Simulation summary

## anti-CdI2-type ditantalum carbide, -4.5% (10-10) biaxial strain
PBEsol results
remark: doubtful
mean Fermi velocity ⟨vF⟩: 4.166 10⁵ m/s

## MnPd3Zn4 in P4/mmm, -2% (001) biaxial strain
PBEsol results
N(E) within ~0.2 eV of EF: 0.444 states/eV per atom
spin polarisation in the vicinity of the Fermi level: -9.43 %
highest spin magnetic moment among all atomic sites: 2.796 μ_B
strain energy Es: 1.187 meV per atom
average in-plane stress (tensile positive): -0.447 GPa

## La3Ru2Ge3 in C2/m, -1% biaxial strain in the (010) plane
PBEsol results
N(E) within ~0.2 eV of EF: 0.537 states/eV per atom
strain energy Es: 2.073 meV per atom
average in-plane stress (tensile positive): -1.487 GPa

## Cs3MoO3F3 in R3
r²SCAN results
average electron effective mass: 3.29 m_0

## Ti6ZnSn in P4/mmm
PET-MAD-S 1.6 (machine-learned potential) results
remark: without LO-TO splitting
highest-frequency Γ mode without LO–TO splitting: 231 cm^-1

## Li2BaAsP in I4mm
SCAN0 results
cell volume per atom: 20.7 Å³ per atom

## Ta2Ru3IrCo2 in Pmm2
OFR2 results
remark: doubtful: it includes the strain energy of another functional's geometry
formation energy: -0.28 eV/atom

## Cr2AgS4 in Fd-3m, up-up-down-down spin configuration
PBEsol results
highest spin magnetic moment among all atomic sites: 2.518 μ_B
energy relative to the ferromagnetically initialized state: 102.6 meV per Cr atom
N(E) within ~0.4 eV of EF: 0.579 states/eV per atom

## GaAl4BP6 in Cm
PBEsol results
cell volume per atom: 18.8 Å³ per atom

## MgNi5 in Cmmm
r²SCAN results
magnetization M: 0.45 μ_B/atom

## Hf2BAs in Cmcm
PET-OMAD-S (machine-learned potential) results
remark: without LO-TO splitting
highest-frequency Γ mode without LO–TO splitting: 473 cm^-1

## Ba2SiSe2S2 in P2_1/m
TASK results
calculated VBM–CBM gap: 3.96 eV

## Ta3B4 in Immm
PET-OMat-S (machine-learned potential) results
formation energy: -0.77 eV/atom

## Ni2MoS2Se4 in P3m1
rVV10 results
R(589 nm): 42.91 %
refractive index n (λ = 589 nm): 3.377
extinction coefficient at 589 nm: 2.122
refractive index n (λ = 193 nm): 1.569
extinction coefficient at 193 nm: 1.462

## Ni3N in P6322, -0.5% uniaxial strain along [1-100]
HSE06 results
N(E) within ~0.2 eV of EF: 0.327 states/eV per atom

## C8H5NiS5 in P2_1, at 3 GPa
r²SCAN+rVV10 results
highest spin magnetic moment among all atomic sites: 0.452 μ_B